Calculated properties

| Crystal | Symmetry | Case | Functional | Remark | Result |
|---|---|---|---|---|---|
| Al4BN4As | R3m | - | r2SCAN | - | mean atomic volume 11.8 Å³ per atom |
| RuCo3Ni | R3m | - | PBEsol | - | E_f 0.12 eV atom⁻¹ |
| Ti2MnIr2PdAl2 | P-4m2 | - | HSE06 | doubtful: it includes the strain energy of another functional's geometry | E_f -0.85 eV atom⁻¹ |
| TlFeSe2 | C2/m | under uniaxial strain of -1% in the [010] direction | r2SCAN | not the ground state; doubtful | electronic DOS in a window of about ±0.2 eV centered on the Fermi energy 0.692 states/eV per atom; strain energy 0.759 meV atom⁻¹; uniaxial stress (tension positive) -0.955 GPa |